DFT results

When TiMo$_{2}$SiC$_{4}$ in P3m1, no. 156 is calculated with SevenNet-0 (machine-learned potential) (remark: doubtful: it relaxed to a cell whose proportions differ from the given one's by over 8%), the K$_{0}$ is 216 GPa.